Calculated properties

Sc₄CoIn (Immm) by r2SCAN → formation energy per atom -0.34 eV per atom
Fe4Ir5Zn (P4/mmm) by r2SCAN → formation energy per atom -0.21 eV per atom